Calculated properties

| formula | symmetry | system | functional | remark | result | measured |
|---|---|---|---|---|---|---|
| Hf4MgN5 | C2/m | - | r2SCAN | - | ΔE_f -1.84 eV/atom | - |
| AgYSrS3 | C2/m | - | r²SCAN+rVV10 | - | bulk modulus 67 GPa | - |
| YLiTe2 | R-3m | - | r2SCAN | - | ΔE_f -1.54 eV/atom | - |
| Ca2SnS4 | Pnma | - | HSE06 | - | magnetic moment per atom 0.00 μB per atom | - |
| SnGa2Te | I-42d | - | r²SCAN+rVV10 | - | ΔE_f -0.17 eV/atom | - |
| PdK2Se2 | Immm | - | r²SCAN+rVV10 | - | κ_lat along the a axis at 300 K from the phonon Boltzmann equation in r2SCAN 5.12 W/(m K); κ_L along b at 300 K (r2SCAN, phonon BTE) 1.73 W/(m K); κ_L along c at 300 K (r2SCAN-BTE) 1.69 W/(m K); phonon MFP at 50% of cumulative κ_L at 300 K from the Boltzmann transport equation with r2SCAN 18.9 nm; mean κ_lat at 300 K with no phonon–isotope scattering (r2SCAN phonon BTE) 2.89 W/(m K); 4ph scattering rate Γ_4ph normalised by the total rate for heat-carrying modes at 300 K (BTE with r2SCAN force constants) 11.3 % | - |
| InGeTe3 | P-31m | - | HSE06 | - | volume per atom 34.3 Å^3/atom | - |
| Mg3K2SiP4 | C222 | - | r2SCAN | - | volume per atom 24.2 Å^3/atom | - |
| Mg2LaP2 | P-3m1 | - | PBEsol | - | magnetic moment per atom 0.00 μB per atom | - |
| AgErTe2 | P3m1 | temperature: 300 | HSE06 | - | HSE06 lattice thermal conductivity κ_lat in the c direction at 300 K from the phonon Boltzmann equation 0.73 W/(m K) | - |
| Nb2Ba4O9 | P321 | - | HSE06 | - | static relative permittivity 18.0 | - |
| AlSiO3 | P-31m | - | r2SCAN | - | bulk modulus 167 GPa | - |
| Zn3SeS2 | Cc | - | an independent-particle absorption spectrum (r²SCAN+rVV10, shifted to G0W0's gap) | - | computed absorption onset offset E_onset − E_g 0.04 eV | - |
| bcc Hf | - | (310) surface | r2SCAN | perhaps lowered by a distortion | surface energy per unit area 1.73 J m-2 | - |
| Zn2CdMgSe4 | I-42m | (102) surface | r2SCAN | - | surface energy per unit area 0.43 J m-2 | - |
| Er3TlTe2 | C2/m | temperature: 300 | Boltzmann equation in r²SCAN+rVV10 | without scattering by electrons; metallic, and in good metals electrons carry most of the heat; the lattice part leaves out scattering by electrons, so may be too high | BTE-calculated mean phonon thermal conductivity κ_ph at 300 K using the r²SCAN functional 6.90 W/(m K); lattice contribution to the thermal conductivity along the least conducting axis at 300 K, calculated by solving the BTE with the r²SCAN functional 5.77 W/(m K); κ_L anisotropy (max/min) at 300 K from the r²SCAN phonon BTE 1.49 | - |
| MnLiO2 | C2/m | temperature: 300 | Boltzmann equation in PET-OMat, on a structure that the potential relaxed and DFT didn't | - | average phonon linewidth-to-frequency ratio at 300 K from the Boltzmann transport equation with a machine-learned interatomic potential 18.31 % | - |
| ZnZr2Sb3 | P-4m2 | - | r2SCAN | - | elastic shear modulus 54 GPa; E-modulus 135 GPa | - |
| Fe2MnB4 | Immm | - | r²SCAN+rVV10 | - | density ρ 6.32 g/cm^3; energy above the lowest-energy combination of other phases 30 meV/atom; atomization energy per atom 5.78 eV/atom; DOS at the Fermi level 0.26 per eV per atom | - |
| CdAs2 | P6_3/mmc | - | optB86b-vdW | - | computed energy band gap 0.00 eV | CdAs2 (I4122): band gap 1.0 eV (approximate value, crystalline) |
| pyrite-type MgO2 | - | - | r2SCAN | - | maximum directional lattice thermal conductivity at 300 K from the Boltzmann transport equation with r2SCAN 39.42 W/(m K); κ_L(isotopically pure)/κ_L(natural) − 1 (r2SCAN, 300 K) 6.5 % | - |
| InZr2C MAX phase | P6_3/mmc | (0001) surface | r2SCAN | - | surface energy per unit area 1.74 J m-2 | - |
| InCdPSe | R3m | - | phonons at Γ and the response to a field (r²SCAN) | - | static dielectric constant used in AMSET 11.6; effective POP energy 30 meV | - |
| Mg3Sc6O | R-3m | - | r2SCAN | - | ΔE_f -0.60 eV/atom | - |
| MgS2O7 | P-1 | - | r2SCAN | - | elastic shear modulus 21 GPa; E-modulus 54 GPa | - |
| γ-Ca2SiO4 | Pnma | - | r2SCAN | - | κ_L along b at 300 K (r2SCAN, phonon BTE) 8.12 W/(m K); κ_L along c at 300 K (r2SCAN-BTE) 8.93 W/(m K); phonon MFP at 50% of cumulative κ_L at 300 K from the Boltzmann transport equation with r2SCAN 30.4 nm; mean κ_lat at 300 K with no phonon–isotope scattering (r2SCAN phonon BTE) 7.56 W/(m K); 4ph scattering rate Γ_4ph normalised by the total rate for heat-carrying modes at 300 K (BTE with r2SCAN force constants) 4.1 %; maximum directional lattice thermal conductivity at 300 K from the Boltzmann transport equation with r2SCAN 8.93 W/(m K) | - |
| Nb3TaTe8 | P-6m2 | - | vdW-DF3-opt2 | - | ΔE_f -0.41 eV/atom | - |
| BeZn4S5 | I-4m2 | - | r2SCAN | - | density ρ 3.87 g/cm^3; energy above the lowest-energy combination of other phases 21 meV/atom; atomization energy per atom 3.44 eV/atom | - |
| MgHg3Te4 | P-43m | - | r²SCAN+rVV10 | - | ΔE_f -0.36 eV/atom | - |
| Ru2NdB2 | Fddd | - | r2SCAN | - | elastic shear modulus 60 GPa; E-modulus 163 GPa | - |
| chalcopyrite MgSnAs2 | I-42d | - | DD-RSH-CAM with spin-orbit coupling | - | computed energy band gap 1.38 eV | - |
| Rb2ZrTe3 | P21/c | - | r²SCAN+rVV10 | - | ΔE_f -1.22 eV/atom | - |